r²SCAN+rVV10 predicts that ScSbS3 in Pnma, #62 (temperature: 300) has a lattice contribution to the thermal conductivity at 300 K, maximized over direction (Boltzmann equation, r2SCAN functional) of 5.27 W/m·K, an isotopically pure average lattice thermal conductivity at 300 K (r2SCAN, BTE) of 2.64 W/m·K, a four-phonon scattering fraction for heat-carrying modes at 300 K from the Boltzmann transport equation with r2SCAN of 10.6 %, a Λ_50 at 300 K (phonon BTE, r2SCAN) of 13.3 nm, a r2SCAN-BTE κ_l ∥ a at 300 K of 1.49 W/m·K and a component of the lattice thermal conductivity tensor along b at 300 K (DFT-r2SCAN, BTE) of 5.27 W/m·K.
r²SCAN predicts that Na2ZnGeO4 in P2/m, #10 (temperature: 300, grain: 20) has a lattice contribution to the thermal conductivity at 300 K, maximized over direction (Boltzmann equation, r2SCAN functional) of 8.26 W/m·K, an isotopically pure average lattice thermal conductivity at 300 K (r2SCAN, BTE) of 6.61 W/m·K, a four-phonon scattering fraction for heat-carrying modes at 300 K from the Boltzmann transport equation with r2SCAN of 9.3 %, a Λ_50 at 300 K (phonon BTE, r2SCAN) of 18.4 nm, a r2SCAN-BTE κ_l ∥ a at 300 K of 6.58 W/m·K and a component of the lattice thermal conductivity tensor along b at 300 K (DFT-r2SCAN, BTE) of 8.26 W/m·K.
r²SCAN predicts that sphalerite ZnTe has a lattice contribution to the thermal conductivity at 300 K, maximized over direction (Boltzmann equation, r2SCAN functional) of 19.12 W/m·K.
r²SCAN+rVV10 gives chalcopyrite CdSiAs2 a lattice contribution to the thermal conductivity at 300 K, maximized over direction (Boltzmann equation, r2SCAN functional) of 7.89 W/m·K.
r²SCAN gives chalcopyrite ZnGeP2 a lattice contribution to the thermal conductivity at 300 K, maximized over direction (Boltzmann equation, r2SCAN functional) of 41.68 W/m·K and a lattice thermal conductivity enhancement on isotopic purification at 300 K (r2SCAN) of 8.7 %.
r²SCAN gives BaTe2O6 in Cmcm, #63 a lattice contribution to the thermal conductivity at 300 K, maximized over direction (Boltzmann equation, r2SCAN functional) of 2.57 W/m·K.
r²SCAN+rVV10 gives Na2GeS3 in P2_1/c, #14 a lattice contribution to the thermal conductivity at 300 K, maximized over direction (Boltzmann equation, r2SCAN functional) of 1.47 W/m·K.
r²SCAN predicts that LuBiS3 in R3c, #161 has a lattice contribution to the thermal conductivity at 300 K, maximized over direction (Boltzmann equation, r2SCAN functional) of 2.68 W/m·K.
r²SCAN+rVV10 gives YCuTe2 in P3m1, #156 (temperature: 300) a lattice contribution to the thermal conductivity at 300 K, maximized over direction (Boltzmann equation, r2SCAN functional) of 4.71 W/m·K, an isotopically pure average lattice thermal conductivity at 300 K (r2SCAN, BTE) of 4.29 W/m·K, a four-phonon scattering fraction for heat-carrying modes at 300 K from the Boltzmann transport equation with r2SCAN of 11.0 %, a Λ_50 at 300 K (phonon BTE, r2SCAN) of 55.3 nm, a r2SCAN-BTE κ_l ∥ a at 300 K of 4.71 W/m·K and a component of the lattice thermal conductivity tensor along b at 300 K (DFT-r2SCAN, BTE) of 4.71 W/m·K.
r²SCAN gives Bi2GeO5 in Cmc2_1, #36 a lattice contribution to the thermal conductivity at 300 K, maximized over direction (Boltzmann equation, r2SCAN functional) of 1.90 W/m·K.
r²SCAN+rVV10 gives Cu2HgSiTe3Se in Cm, #8 a lattice contribution to the thermal conductivity at 300 K, maximized over direction (Boltzmann equation, r2SCAN functional) of 1.98 W/m·K.
r²SCAN predicts that Hg2SnSiP4 in I-4, #82 has a lattice contribution to the thermal conductivity at 300 K, maximized over direction (Boltzmann equation, r2SCAN functional) of 2.12 W/m·K.
r²SCAN+rVV10 gives Ga2SnTe in I-42d, #122 a lattice contribution to the thermal conductivity at 300 K, maximized over direction (Boltzmann equation, r2SCAN functional) of 9.72 W/m·K.
r²SCAN gives ilmenite-type MgGeO3 a lattice contribution to the thermal conductivity at 300 K, maximized over direction (Boltzmann equation, r2SCAN functional) of 18.23 W/m·K.
r²SCAN predicts that MgBe2As2 in P-3m1 has a lattice contribution to the thermal conductivity at 300 K, maximized over direction (Boltzmann equation, r2SCAN functional) of 13.38 W/m·K.
r²SCAN gives reidite (ZrSiO4) a lattice contribution to the thermal conductivity at 300 K, maximized over direction (Boltzmann equation, r2SCAN functional) of 18.24 W/m·K and a lattice thermal conductivity enhancement on isotopic purification at 300 K (r2SCAN) of 1.9 %.
r²SCAN predicts that marcasite-type FeP2 (temperature: 300) has a lattice contribution to the thermal conductivity at 300 K, maximized over direction (Boltzmann equation, r2SCAN functional) of 88.91 W/m·K, an isotopically pure average lattice thermal conductivity at 300 K (r2SCAN, BTE) of 82.57 W/m·K, a four-phonon scattering fraction for heat-carrying modes at 300 K from the Boltzmann transport equation with r2SCAN of 6.0 %, a Λ_50 at 300 K (phonon BTE, r2SCAN) of 65.5 nm, a r2SCAN-BTE κ_l ∥ a at 300 K of 73.68 W/m·K and a component of the lattice thermal conductivity tensor along b at 300 K (DFT-r2SCAN, BTE) of 75.39 W/m·K.
r²SCAN gives BeAl2SiN4 in I-42m, #121 a lattice contribution to the thermal conductivity at 300 K, maximized over direction (Boltzmann equation, r2SCAN functional) of 118.41 W/m·K and a lattice thermal conductivity enhancement on isotopic purification at 300 K (r2SCAN) of 1.05 %.
r²SCAN+rVV10 predicts that ordered ZnTe0.5Se0.5 in P-4m2, #115 has a lattice contribution to the thermal conductivity at 300 K, maximized over direction (Boltzmann equation, r2SCAN functional) of 13.46 W/m·K.
r²SCAN gives In2Si2O7 in C2/m, #12 a lattice contribution to the thermal conductivity at 300 K, maximized over direction (Boltzmann equation, r2SCAN functional) of 10.90 W/m·K.
r²SCAN predicts that ZnGeAsP in Cc, #9 (temperature: 300, grain: 20) has a lattice contribution to the thermal conductivity at 300 K, maximized over direction (Boltzmann equation, r2SCAN functional) of 23.88 W/m·K, an isotopically pure average lattice thermal conductivity at 300 K (r2SCAN, BTE) of 22.92 W/m·K, a four-phonon scattering fraction for heat-carrying modes at 300 K from the Boltzmann transport equation with r2SCAN of 7.5 %, a Λ_50 at 300 K (phonon BTE, r2SCAN) of 231.1 nm, a r2SCAN-BTE κ_l ∥ a at 300 K of 22.83 W/m·K and a component of the lattice thermal conductivity tensor along b at 300 K (DFT-r2SCAN, BTE) of 20.46 W/m·K.
r²SCAN predicts that ZnAlON in Pmc21 has a lattice contribution to the thermal conductivity at 300 K, maximized over direction (Boltzmann equation, r2SCAN functional) of 29.00 W/m·K and a lattice thermal conductivity enhancement on isotopic purification at 300 K (r2SCAN) of 3.83 %.
r²SCAN predicts that chalcopyrite CuGaSe2 has a lattice contribution to the thermal conductivity at 300 K, maximized over direction (Boltzmann equation, r2SCAN functional) of 8.73 W/m·K.
r²SCAN+rVV10 predicts that Sr2In2S5 in P-3m1, #164 has a lattice contribution to the thermal conductivity at 300 K, maximized over direction (Boltzmann equation, r2SCAN functional) of 7.20 W/m·K.